TaNb2C3 in P-6m2 (fixed TaMo2C3 cell) was studied in WC, where its density of states within about 0.4 eV of the Fermi level equals 0.687 states/eV per atom.